Computed values

We ran PET-MAD-S 1.6 (machine-learned potential) on CsKH2F4 in I422 (remark: doubtful: the cell and its end members may not have kept one structure) and found that its ΔE_mix vs. I4/mcm KHF2 and I4/mcm CsHF2 is 33.36 meV atom⁻¹.